DFT results

Si(nPr)Cl3 adsorbed on dried amorphous SiO2, with strained, exposed Si and 1.4 free OH per nm², coverage 0.69 per nm², reacted: split into SiC3H7Cl2 (on O) and Cl (on Si), 1 Si-Cl bond opened | ωB97M-V//r2SCAN+rVV10 (remark: the same calculation in r2SCAN+rVV10 missed its lab check; one small patch, and a learned potential made the glass; the surface is metastable, as it has a lower form; other products may be lower) | E_ads for reactive adsorption from the gas phase (negative if exothermic): -3.32 eV
low-density amorphous InGaZnO4 (4.75 g/cm³), In atom (bonded to 5 O and 1 H; to 5 O without the defect; 2.21 Å from the defect) at interstitial H (charge -1; as H on metal; nearest metals Zn at 1.7 Å, In at 2.2 Å, In at 2.2 Å, Ga at 2.9 Å and In at 3.3 Å) | r²SCAN (remark: such values missed their lab check, which had only other elements; a learned potential made the glass; usually not the lowest form at this charge; includes a lasting rearrangement of the glass) | C_Q (e²qQ/h) of ¹¹⁵In: -227 MHz | quadrupolar asymmetry: 0.42